MgMnMo2O8 [P2], +1% biaxial strain in the (010) plane, other dimensions held by mTASK -> net spin moment 0.4 μB/atom
Co8Ru [I4/mmm] by r2SCAN meta-GGA (remark: doubtful: two programs disagree under PBEsol) -> net spin moment 1.8 μB/atom
trigonal Li₂ReI₆ [#162] by rVV10 (remark: not the ground state) -> net spin moment 0.3 μB/atom
trigonal Co₂AgCu₂In [#156] by DFT (PBEsol) -> net spin moment 0.3 μB/atom
NbCo2 [P63/mmc], -4.5% biaxial strain in the (10-10) plane by AM05 -> net spin moment 0.3 μB/atom
rhombohedral Co₃Ge₂Te₂ [#166] by DFT (PBEsol) -> net spin moment 0.1 μB/atom
monoclinic FePdNi [#12] by AM05+SOC -> net spin moment 1.2 μB/atom
Y2CoWO6 [R-3], on the lattice of Y2CoCrO6 by WC -> net spin moment 0.2 μB/atom
trigonal CaEu₂Al₆Ge₆ [#162] by DFT (PBEsol) -> net spin moment 0.9 μB/atom
monoclinic KFeSe₂ [#15], biaxial ε∥ = -0.75%, (001) plane by AM05 -> net spin moment 0.0 μB/atom
tetragonal TaWCo₄Al₂ [#123] by OFR2 -> net spin moment 0.6 μB/atom
Mn2Pd3Ni [C2/m], -0.8% uniaxial strain along [010] by r2SCAN meta-GGA -> net spin moment 1.6 μB/atom
hexagonal V₃Nb₃Ge₂Si [#189], P = 20 GPa by OFR2 -> net spin moment 0.3 μB/atom
Bi2RuFeO6 [R-3m] by r2SCAN meta-GGA -> net spin moment 0.6 μB/atom
trigonal V₂Sn₃Se₁₀ [#164], P = 4 GPa by r2SCAN meta-GGA -> net spin moment 0.2 μB/atom
orthorhombic CrCu₃ [#59], constrained to the CrRh₃ lattice by TM -> net spin moment 0.9 μB/atom
orthorhombic Fe₂B₃ [#63] by LDA+SOC -> net spin moment 0.4 μB/atom
cubic Pt₇Ni [#225], ferromagnetic (111) planes stacked antiferromagnetically by BEEF-vdW -> net spin moment 0.0 μB/atom
tetragonal CrPt₂ [#139] by MS1 -> net spin moment 0.0 μB/atom
trigonal Li₁₄Mn₂O₉ [#147], biaxial ε∥ = +1%, (0001) plane by AM05 -> net spin moment 0.4 μB/atom
orthorhombic Ni₂Cu₃ [#71] by MVS -> net spin moment 0.2 μB/atom
trigonal TaOsAgO₆ [#149], biaxial ε∥ = +1%, (0001) plane by DFT (PBEsol) -> net spin moment 0.2 μB/atom
tetragonal MnFeCo₃Pt₃ [#99] by DFT-LDA -> net spin moment 1.3 μB/atom
rhombohedral KGdTe₂ [#166] by TM -> net spin moment 1.8 μB/atom